Calculated properties

At the DFT (PBE) level, In₂Hf₂O₇ [C2/m, monoclinic] (at 5 GPa) shows a conduction-band effective mass of 0.46 m0.